Calculated properties

formula	system	functional	remark	eΦ at an adsorbate coverage of 5.2 per nm² [eV]	Bader net charge per adsorbed species (mean) at 5.2/nm² [e]
AlF/Rh(100)	A = 1.16 nm²	rev-vdW-DF2	lies above a mixture of thinner and denser layers in rev-vdW-DF2	5.95	1.20